First-principles data

According to HSE06 ΔSCF on r²SCAN geometries, a silicon atom occupying a tin lattice site (Si_Sn) in rutile O2Sn in P4_2/mnm (charge 0, atom: Sn with 6 O at 2.04 to 2.11 Å, 3.1 Å from the defect) (remark: such values missed their lab check, which had only other elements) has a Sn 3d core-level shift relative to the perfect crystal of 0.14 eV.

According to HSE06 ΔSCF on r²SCAN geometries, a defect pair of nitrogen at an interstitial site and a substitutional tin atom (N_i–Sn_Si) in c-Si (charge -1, atom: Sn with 4 Si at 2.55 to 2.61 Å, part of the defect) (remark: such values missed their lab check, which had only other elements; one k-point can split like atoms by about 0.3 eV) has a Sn 3d binding energy minus that of tin substituting for silicon in charge state 0 of -0.08 eV.

According to PBEsol ΔSCF on r²SCAN geometries, a defect pair of a tin atom occupying a hafnium lattice site and a tin atom occupying a hafnium lattice site (Sn_Hf–Sn_Hf) in monoclinic HfO2 (charge 0, atom: Sn with 7 O at 2.04 to 2.41 Å, part of the defect) (remark: such values missed their lab check, which had only other elements) has a Sn 3d binding energy minus that of tin substituting for hafnium in charge state 0 of -0.06 eV.

At the r²SCAN ΔSCF level, Sn on Si's site next to a vacancy of Si in alpha-quartz SiO2 in P3221 (charge 0, atom: Sn with 4 O at 1.91 to 2.02 Å, part of the defect) (remark: such values missed their lab check, which had only other elements) shows a Sn 3d binding energy minus that of tin substituting for silicon in charge state 0 of 0.16 eV, an initial-state component of the Sn 3d XPS chemical shift, referenced to tin substituting for silicon in the 0 charge state of 0.45 eV and a final-state contribution to the Sn 3d core-level shift relative to Sn on the Si site in charge state 0 of -0.29 eV.